| Compound | Case | Functional | Remark | Result |
|---|---|---|---|---|
| solid In(C8H18PS2)3 (C8H18PS2 has SMILES CC(C)CP(=S)([S-])CC(C)C) | molecular crystal, SG R-3, 2 f.u./primitive cell | rev-vdW-DF2 | this method missed its lab check on differences between like compounds; this functional's sublimation energies depend on the pseudopotentials | sublimation energy excluding zero-point and thermal contributions 209.6 kJ mol⁻¹; heat of sublimation at 298 K 206.8 kJ mol⁻¹; cohesive energy of the crystal relative to unrelaxed molecules 232.9 kJ mol⁻¹; ΔE_relax (isolated molecule, crystal geometry → optimized geometry) -23.3 kJ mol⁻¹ |
| initially bare TiN(100), after adding 8.4 O per nm² | one impact of a neutral 25 eV Ar atom, incident along the normal, aimed at a point 0.1 Å from the highest Ti atom, on a line that passes 0.10 Å from Ti at the top and 1.90 Å from O 0.2 Å above the top, slab at 0 K, at the moment of the greatest force on the projectile | r2SCAN+rVV10 on r2SCAN geometries | not checked against measurements; one trajectory, not a mean | E_pot relative to the resting slab plus the isolated projectile 15.23 eV |